Simulation summary

## InAl3As4 in P-43m, Bi on Al's site, an ordered alloy
DD-RSH-CAM results
remark: spin-orbit coupling matters here, and is left out
ε(+2/+1) − E_v: 0.53 eV
E_c − ε(+2/+1): 1.73 eV
ε(+1/0) − E_v: 1.02 eV
E_c − ε(+1/0): 1.23 eV

## α-germanium, substitutional Ir (IrGe), lowest-energy configuration for each charge state
HSE06 results
remark: the spin is unsure
ε(0/-1) − E_v: 0.52 eV
pressure derivative of the (0/-1) level position above the valence-band maximum: -1 meV/GPa
∂(E_CBM − ε(0/-1))/∂P: 52 meV/GPa

## Zn2SnO4 in P4122, interstitial Co
DD-RSH-CAM results
remark: a lower state may be missing; less sure for a partly filled d or f shell; the host's gap may be too wide; the guest may have taken a host atom's site; this method missed its lab check
ε(+3/+2) − E_v: 2.17 eV
E_c − ε(+3/+2): 2.61 eV

## alpha-aluminum(III) oxide in #167, Ta substituting for Al (TaAl), total magnetic moment 1 μB for q = -3 and 0 μB for q = -4, metastable configuration at q = -3
HISS results
remark: one charge is never the lowest (negative U); an unsure charge correction; this method missed its lab check
ε(-3/-4) − E_v: 7.75 eV
E_c − ε(-3/-4): 1.69 eV